vdW-DF2 gives Co2NiTi6W3 (space group No. 65) (remark: doubtful: a missing or small moment may come from starting with too little spin, or none) an E_f of -0.22 eV per atom.
GGA-PBEsol gives the (010) surface of ScTiGe4 (space group Amm2) (9.3 Å film) (remark: doubtful: the cell's symmetry or starting geometry may have kept it from a lower structure) a specific surface energy of 1.67 J m⁻².
GGA-PBEsol predicts that a neutral Au vacancy in AuCu3Zn4 (space group P4/mmm) (32-atom cell, from the pure elements) has an energy of formation of 1.18 eV.
r2SCAN+D3(BJ)-ATM predicts that CsNO3Os (space group No. 62) has an E_f of -1.08 eV per atom.
rVV10 gives a nanosheet of Se6Ti2V (space group No. 12) (2 monolayers) a mean nearest-neighbour (NN) spacing of 2.556 Å, a thickness excluding van der Waals radii of 9.475 Å and an average spacing between adjacent layers of 6.326 Å.
GGA-PBEsol gives a Co2Rh(101) slab (space group No. 129) (10.0 Å thick) a specific surface energy of 2.70 J m⁻².
N12 predicts that an Au2ScY2(101) slab (space group No. 127) (11.8 Å thick) has a vacuum work function of 2.93 eV.
HSE predicts that C8Si5Ti3 (space group No. 160) has a computed largest energy gap near the Fermi level of 1.573 eV and a computed energy separation between the highest filled and lowest empty states of 1.573 eV.
MACE-MPA-0 (machine-learned potential) predicts that Mn substituting for Cr in MoCr4Pt (space group F-43m) (1 in 16) has a ΔE_sub of 0.05 eV.
SevenNet-0 (machine-learned potential) predicts that Ag5Sn (space group No. 155) has a Voigt–Reuss–Hill shear modulus of 14.70 GPa, a Hill-averaged Young's modulus of 41.46 GPa, a c11 of 95.64 GPa, a c12 of 67.84 GPa, a c13 of 65.91 GPa and a c33 of 100.6 GPa.
HSE gives a Ga3RuZr2(10-10) slab (space group No. 194) (13.5 Å thick) an electronic DOS in a window of about ±0.2 eV centered on the Fermi energy of 0.556 states/eV per atom.
HSE gives a film, in (110) orientation, of AuCaInMg (~12 Å thick, indexed on the ordered crystal's axes, outermost In replaced by Al) an electronic DOS in a window of about ±0.2 eV centered on the Fermi energy of 0.413 states/eV per atom.
GGA-PBEsol predicts that Al6Nb3Pt6Ti (space group No. 25) has a computed energy gap of 0.00 eV.
LDA gives an AsPRh(110) slab (space group No. 14) (8.0 Å thick) a computed energy gap of 0.00 eV.
LDA predicts that an ordered Hg0.75Zn0.25Se(100) slab (space group No. 121) (6.0 Å thick) has an electron affinity (EA) of 4.52 eV.
r²SCAN predicts that a LaSr2Te3(11-20) slab (space group No. 164) (9.2 Å thick) has a mean nearest-neighbour (NN) spacing of 3.212 Å, a film thickness (nucleus to nucleus) of 7.345 Å and a minimum distance between any two atoms of 3.117 Å.
LDA gives Au3CuPd (space group No. 8) (remark: doubtful: it includes the strain energy of another functional's geometry) an energy of mixing ΔE_mix (reference states: PdCu4 and PdAu4, both in space group I4/m) of -0.503 meV atom⁻¹.
r²SCAN predicts that a Fe5Ge(11-20) slab (space group No. 164) (8.0 Å thick) has a specific surface energy of 2.02 J m⁻².
rev-vdW-DF2 gives an Ag4ScY(100) slab (space group No. 65) (7.6 Å thick) (remark: doubtful: it includes the strain energy of another functional's geometry) a specific surface energy of 1.19 J m⁻².
r2SCAN+rVV10 gives a neutral Vac_O center (site 2 of 4) in Cu2O4Zn (space group No. 160) (cell size N_atoms = 28) an electronic DOS in a window of about ±0.4 eV centered on the Fermi energy of 0.567 states/eV per atom.
GGA-PBEsol predicts that an O4Sr5(001) slab (space group No. 87) (10.4 Å thick) has an electron affinity (EA) of 1.94 eV.
MACE-MPA-0 (machine-learned potential) gives Ni4Sn6Y (space group No. 121) a c44 of 28.13 GPa, a highest Γ-point phonon frequency of the simulation cell of 218.6 cm⁻¹, a Poisson's ratio (Hill) of 0.334, a longitudinal acoustic velocity (polycrystalline average) of 3.989 km s⁻¹, a speed of sound (shear waves, polycrystal) of 1.994 km s⁻¹ and a ΘD (elastic) of 245.9 K.
HSEsol gives a Ga5N2P3(100) slab (space group No. 44) (5.4 Å thick) an ionization potential (IP) of 5.73 eV.
HSE predicts that a CuGdO3(100) slab (space group No. 62) (12.5 Å thick) has an electron affinity (EA) of 5.21 eV.